DFT results

| Crystal | Symmetry | Method | Remark | Electron effective mass m* [m_0] |
|---|---|---|---|---|
| rhombohedral La2 Mg1 O6 Zr1 | #148 | GGA-PBEsol | - | 2.12 |
| hexagonal Au1 F2 Na1 | #194 | HSE | - | 0.69 |
| tetragonal F4 Li1 Mg1 Tl1 | #107 | mBEEF | - | 0.64 |
| Cs2SnCl5I | I4mm | AM05 | - | 0.51 |
| ZrGeO4 | I41/amd | LAK | - | 0.71 |
| tetragonal Ag1 F8 Lu1 Sr2 | #139 | GGA-PBEsol | - | 0.57 |
| rhombohedral Ir1 Na1 S1 Se1 | #160 | GGA-PBEsol | - | 0.31 |
| SrCaSn2N4 | P4mm | GGA-PBEsol | - | 0.17 |
| hexagonal At3 Ca1 Na1 | #194 | HLE17 | - | 0.39 |
| trigonal Bi1 Cs1 H1 In1 | #156 | r²SCAN+D3(BJ)-ATM | doubtful: the gap is so narrow that the bands may be inverted | 0.03 |
| monoclinic Cd1 Hg1 Te3 Zn1 | #8 | GGA-PBEsol | doubtful: the gap is so narrow that the bands may be inverted | 0.03 |
| triclinic Bi1 O8 S1 Sb5 | #1 | optPBE-vdW | - | 0.63 |
| HgCN2 | I-42d | GGA-PBEsol | - | 0.63 |
| trigonal Ca1 P2 Zn2 | #164 | LDA | - | 0.32 |
| trigonal Mg6 S5 Se1 | #164 | r²SCAN | - | 0.34 |
| trigonal As4 Cu2 Mg2 Sr3 | #164 | GGA-PBEsol | - | 0.63 |
| trigonal ordered Cd0.375Zn0.625S0.75Se0.25 | #156 | r²SCAN | - | 0.17 |
| monoclinic O9 Pb1 Si4 | #5 | r²SCAN+rVV10 | doubtful | 1.32 |
| orthorhombic F5 Hf1 In1 | #44 | r²SCAN | - | 0.75 |
| Sc4S3O3 | C2 | HSE | - | 0.63 |
| Ca6SeTe3S2 | C2 | r²SCAN+D3(BJ)-ATM | doubtful | 0.40 |
| orthorhombic Lu1 N2 O1 Ta1 | #46 | GGA-PBEsol | - | 0.51 |
| BeZnTe2 | Cm | GGA-PBEsol | doubtful | 0.55 |
| LiAlSe2 | P-3m1 | SCAN+rVV10 | - | 0.36 |
| monoclinic Hg1 I2 O2 Pb2 | #12 | rVV10 | - | 0.44 |
| monoclinic Hg1 Na2 S3 Si1 Te1 | #8 | r²SCAN | - | 0.23 |
| hexagonal Ba2 Bi1 Li2 Sb1 | #187 | r²SCAN | - | 0.37 |
| SrCdO2 | Pnma | r²SCAN+D3(BJ)-ATM | - | 0.29 |
| Mg3Ta2O8 | R-3m | r²SCAN | - | 0.47 |
| tetragonal Ge1 In2 Mg1 N4 | #121 | r²SCAN+D3(BJ)-ATM | - | 0.14 |
| orthorhombic B2 N1 P1 | #31 | HSE | doubtful | 0.65 |
| monoclinic Cd1 K2 S1 Te2 Zn1 | #8 | r²SCAN+D4 | - | 0.34 |